Simulation summary

When a three-Hf-backed O dangling-bond trap near the amorphous HfO2/single-layer WS2 interface (1.5 angstroms inside the HfO2 (amorphous) from interface 2) is calculated with r2SCAN+rVV10 (remark: one site in one model; one charge is only metastable; the defect moves or rebonds away from this site; the same calculation in HSE06 missed its lab check), the trap level E_t(+1/0) measured from E_V of the WS2 monolayer is -0.14 eV and the trap level E_t(+1/-1) measured from E_V of the WS2 monolayer is -0.20 eV.